crystal & case & functional & remark & total electron-impact ionization cross section at 100 eV [Å²] & total electron-impact ionization cross section at 200 eV [Å²] & total electron-impact ionization cross section at 500 eV [Å²] & total electron-impact ionization cross section at 1000 eV [Å²] \\
\hline
gaseous B(vinyl)Cl2 & name: dichloro(vinyl)borane & binary-encounter-Bethe (BEB) theory on Hartree-Fock orbitals with an ωB97M-V threshold & not checked against measurements & 11.8 & 9.21 & 5.34 & 3.22 \\
gaseous c-C4H2F4 & name: 3,3,4,4-tetrafluorocyclobutene & binary-encounter-Bethe (BEB) theory on Hartree-Fock orbitals with an ωB97M-V threshold & not checked against measurements & 10.0 & 9.05 & 5.90 & 3.74 \\
gaseous SiF(OMe)3 & name: fluorotrimethoxysilane & binary-encounter-Bethe (BEB) theory on Hartree-Fock orbitals with an ωB97M-V threshold & not checked against measurements & 15.4 & 13.1 & 8.07 & 4.99 \\
gaseous BF(OH2) & name: aquafluoroboron & binary-encounter-Bethe (BEB) theory on Hartree-Fock orbitals with an ωB97M-V threshold & not checked against measurements & 5.02 & 4.29 & 2.69 & 1.68 \\
gaseous GeH2FCl & name: chlorofluorogermane & binary-encounter-Bethe (BEB) theory on Hartree-Fock orbitals with an ωB97M-V threshold & not checked against measurements & 7.25 & 5.84 & 3.48 & 2.12 \\
gaseous SF3 & name: sulfur trifluoride & binary-encounter-Bethe (BEB) theory on Hartree-Fock orbitals with an ωB97M-V threshold & not checked against measurements & 5.47 & 5.05 & 3.34 & 2.13 \\
gaseous SiF4(NMe3) & name: tetrafluoro(trimethylamine)silicon & binary-encounter-Bethe (BEB) theory on Hartree-Fock orbitals with an ωB97M-V threshold & not checked against measurements & 15.0 & 13.1 & 8.28 & 5.18 \\
gaseous SeOBr2 & name: dibromooxoselenium & binary-encounter-Bethe (BEB) theory on Hartree-Fock orbitals with an ωB97M-V threshold & not checked against measurements & 11.4 & 8.92 & 5.15 & 3.10 \\
gaseous AlH3(AsH3) & name: (arsine)trihydridoaluminium & binary-encounter-Bethe (BEB) theory on Hartree-Fock orbitals with an ωB97M-V threshold & not checked against measurements & 8.81 & 6.37 & 3.48 & 2.05 \\
gaseous SiFCl2I & name: dichlorofluoroiodosilane & binary-encounter-Bethe (BEB) theory on Hartree-Fock orbitals with an ωB97M-V threshold & not checked against measurements & 13.2 & 10.3 & 5.94 & 3.58 \\
gaseous YCl3(PH3) & name: trichloro(phosphine)yttrium & binary-encounter-Bethe (BEB) theory on Hartree-Fock orbitals with an ωB97M-V threshold & not checked against measurements; Hartree-Fock's electronic state may differ from DFT's & 16.9 & 13.0 & 7.43 & 4.45 \\
gaseous FeCl2 & name: iron dichloride & binary-encounter-Bethe (BEB) theory on Hartree-Fock orbitals with an ωB97M-V threshold & not checked against measurements; Hartree-Fock's electronic state may differ from DFT's & 9.12 & 7.32 & 4.41 & 2.72 \\
gaseous SiF3(acac) & name: (acetylacetonato)trifluorosilane & binary-encounter-Bethe (BEB) theory on Hartree-Fock orbitals with an ωB97M-V threshold & not checked against measurements & 17.0 & 14.8 & 9.34 & 5.83 \\
gaseous NiBr2 & name: nickel dibromide & binary-encounter-Bethe (BEB) theory on Hartree-Fock orbitals with an ωB97M-V threshold & not checked against measurements; Hartree-Fock's electronic state may differ from DFT's & 9.94 & 7.80 & 4.66 & 2.88 \\
gaseous BMe2(OCH2CF3) & name: dimethyl(2,2,2-trifluoroethoxy)borane & binary-encounter-Bethe (BEB) theory on Hartree-Fock orbitals with an ωB97M-V threshold & not checked against measurements & 14.6 & 12.6 & 7.86 & 4.90 \\
gaseous GeH3Me & name: methylgermane & binary-encounter-Bethe (BEB) theory on Hartree-Fock orbitals with an ωB97M-V threshold & not checked against measurements & 7.12 & 5.38 & 3.03 & 1.80 \\
gaseous Ti(OH)4 & name: tetrahydroxotitanium & binary-encounter-Bethe (BEB) theory on Hartree-Fock orbitals with an ωB97M-V threshold & not checked against measurements; Hartree-Fock's electronic state may differ from DFT's & 10.4 & 9.05 & 5.70 & 3.56 \\
gaseous Si(OH)(OMe)3 & name: hydroxytrimethoxysilane & binary-encounter-Bethe (BEB) theory on Hartree-Fock orbitals with an ωB97M-V threshold & not checked against measurements & 16.6 & 13.9 & 8.48 & 5.22 \\
gaseous BEt2Cl & name: chlorodiethylborane & binary-encounter-Bethe (BEB) theory on Hartree-Fock orbitals with an ωB97M-V threshold & not checked against measurements & 15.3 & 12.0 & 6.99 & 4.22 \\
gaseous ZrF4(NMe3) & name: tetrafluoro(trimethylamine)zirconium & binary-encounter-Bethe (BEB) theory on Hartree-Fock orbitals with an ωB97M-V threshold & not checked against measurements; Hartree-Fock's electronic state may differ from DFT's & 16.2 & 14.2 & 8.98 & 5.63 \\
gaseous SiF(NCO) & name: fluoro(isocyanato)silicon & binary-encounter-Bethe (BEB) theory on Hartree-Fock orbitals with an ωB97M-V threshold & not checked against measurements & 7.49 & 6.36 & 3.95 & 2.45 \\
gaseous BClBr2 & name: dibromochloroborane & binary-encounter-Bethe (BEB) theory on Hartree-Fock orbitals with an ωB97M-V threshold & not checked against measurements & 11.4 & 8.68 & 4.92 & 2.94 \\
gaseous WOCl4 & name: tetrachlorooxotungsten & binary-encounter-Bethe (BEB) theory on Hartree-Fock orbitals with an ωB97M-V threshold & not checked against measurements; Hartree-Fock's electronic state may differ from DFT's & 15.8 & 12.7 & 7.48 & 4.55 \\
gaseous SbCl2(OMe) & name: dichloro(methoxo)antimony & binary-encounter-Bethe (BEB) theory on Hartree-Fock orbitals with an ωB97M-V threshold & not checked against measurements & 13.5 & 10.6 & 6.15 & 3.71 \\
gaseous TaCl4(NHMe) & name: tetrachloro(methylamido)tantalum & binary-encounter-Bethe (BEB) theory on Hartree-Fock orbitals with an ωB97M-V threshold & not checked against measurements; Hartree-Fock's electronic state may differ from DFT's & 19.8 & 15.6 & 9.12 & 5.51 \\
gaseous Nb(vinyl)Cl4 & name: tetrachloro(vinyl)niobium & binary-encounter-Bethe (BEB) theory on Hartree-Fock orbitals with an ωB97M-V threshold & not checked against measurements; Hartree-Fock's electronic state may differ from DFT's & 19.5 & 15.4 & 8.93 & 5.39 \\
gaseous CF3C≡CF & name: tetrafluoropropyne & binary-encounter-Bethe (BEB) theory on Hartree-Fock orbitals with an ωB97M-V threshold & not checked against measurements & 8.06 & 7.36 & 4.85 & 3.09 \\
gaseous GaOBr & name: bromooxogallium & binary-encounter-Bethe (BEB) theory on Hartree-Fock orbitals with an ωB97M-V threshold & not checked against measurements & 7.97 & 6.51 & 4.03 & 2.53 \\
gaseous WOCl4(NHMe2) & name: tetrachloro(dimethylamine)oxotungsten & binary-encounter-Bethe (BEB) theory on Hartree-Fock orbitals with an ωB97M-V threshold & not checked against measurements; Hartree-Fock's electronic state may differ from DFT's & 23.5 & 18.9 & 11.1 & 6.77 \\
gaseous CH2Cl2 & name: dichloromethane & binary-encounter-Bethe (BEB) theory on Hartree-Fock orbitals with an ωB97M-V threshold & not checked against measurements & 8.58 & 6.68 & 3.85 & 2.31 \\
gaseous Si(nPr)Cl3 & name: trichloro(propyl)silane & binary-encounter-Bethe (BEB) theory on Hartree-Fock orbitals with an ωB97M-V threshold & not checked against measurements & 18.5 & 14.5 & 8.38 & 5.04 \\
gaseous PCl3 & name: phosphorus trichloride & binary-encounter-Bethe (BEB) theory on Hartree-Fock orbitals with an ωB97M-V threshold & not checked against measurements & 11.5 & 8.85 & 5.06 & 3.03 \\